Simulation summary

[HSE] Ge4 S1 Se3 (space group P-1), K substitutional on Ge, ordered alloy, Wyckoff position 2i with 1 S and 2 Se neighbors at an average distance of 2.53 Å (remark: not checked against measurements): highest stable charge = 0.00 e, lowest stable charge = -1 e
[HSE] Al4Sb3As (space group P-43m), B on As's site, an ordered alloy: highest stable charge = 0.00 e, lowest stable charge = -2 e
[r²SCAN+rVV10 with HSE06 band edges] rhombohedral dibismuth tritelluride, Ru substitutional on Bi (remark: this method missed its lab check): highest stable charge = 1 e, lowest stable charge = -1 e
[HSE] Ga3AlP4 (space group P-43m), Bi on Al's site, an ordered alloy: highest stable charge = 2 e, lowest stable charge = 0.00 e
[DD-RSH-CAM] InAl3P4 (space group P-43m), Ni on In's site, an ordered alloy (remark: this method missed its lab check): highest stable charge = 0.00 e, lowest stable charge = -1 e
[HSE] Al1 Ga1 Sb2 (space group P-4m2), Ni at an interstitial site, alloy with an ordered atomic arrangement (remark: a lower state may be missing; this method missed its lab check): highest stable charge = 1 e, lowest stable charge = 0.00 e
[HSE] 2H-MoSe2 (space group P63/mmc), Sc on Mo's site (remark: not checked against measurements): highest stable charge = 0.00 e
[r²SCAN with HSE06 band edges] tetragonal barium metatitanate (space group P4mm), Ag at an interstitial site (remark: the perfect host is probably unstable at 0 K; a further charge may be stable; a lower state may be missing): highest stable charge = 3 e, lowest stable charge = 0.00 e
[HSE] 2H-molybdenum(IV) telluride (space group P6_3/mmc), Ni at an interstitial site (remark: a lower state may be missing; this method missed its lab check): highest stable charge = 1 e
[DD-RSH-CAM] MgZnSe2 (space group P-4m2), Nb on Mg's site, an ordered alloy: highest stable charge = 3 e, lowest stable charge = 0.00 e
[HSE] Ge4 S3 Se1 (space group P-1), Ti substitutional on Ge, atomically ordered alloy, substitution at the 2i Wyckoff site, 3 neighbouring S atoms, average site–S distance 2.44 Å (remark: this method missed its lab check): highest stable charge = 1 e
[DD-RSH-CAM] rock-salt PbSe (space group Fm-3m), interstitial As (remark: a lower state may be missing; a charge may not be stable; a further charge may be stable; this method missed its lab check): highest stable charge = 3 e
[DD-RSH-CAM] Al3 Ga1 P4 (space group P-43m), C substitutional on Ga, alloy with an ordered atomic arrangement (remark: this method missed its lab check): highest stable charge = 1 e, lowest stable charge = -1 e
[DD-RSH-CAM] zinc blende boron monophosphide (space group F-43m), Br substitutional on P (remark: a further charge may be stable): highest stable charge = 2 e, lowest stable charge = 0.00 e
[DD-RSH-CAM] Al8 As7 Sb1 (space group F-43m), O at an interstitial site, alloy with an ordered atomic arrangement (remark: a lower state may be missing; a charge may not be stable; a further charge may be stable; this method missed its lab check): highest stable charge = 1 e
[HSE] Si2CN4 (space group Aea2), Se on N's site, on the 8b site with 1 C neighbours at a mean 1.21 Å (remark: this method missed its lab check): highest stable charge = 1 e, lowest stable charge = -1 e